Computed values

In2PBi (I-42d) | HSEsol | volume 30.3 Å³/atom